When BaAgHgGa3 (P63/mmc) is calculated with r2SCAN meta-GGA (remark: doubtful), the energy of mixing from BaAg2Ga3 and BaHg2Ga3 in the P6/mmm structure is -0.781 meV/atom.